DFT results

With r²SCAN, we obtain for La2Pd5Zn3 (Ibam, no. 72) a hyperbolic bandwidth of 0.00 eV and a mean imaginary dielectric constant ε₂ due to interband transitions at wavelengths of 800 to 2500 nm of 37.
Calculations on BaCu2InSe4 (I-42m, no. 121) with r2SCAN+rVV10 yield a hyperbolic bandwidth of 0.15 eV and a mean imaginary dielectric constant ε₂ due to interband transitions at wavelengths of 800 to 2500 nm of 2.3.